First-principles data

compound  symmetry  functional  volume [Å3/atom]
BaSr2UO6  Pc  r2SCAN  17
Ni3Fe2TcO8  R-3m  r2SCAN  10
Fe3GaTe2 (FGaT)  P63/mmc  r2SCAN  21
Mn3W2Cl12  P31m  r2SCAN+U+rVV10  24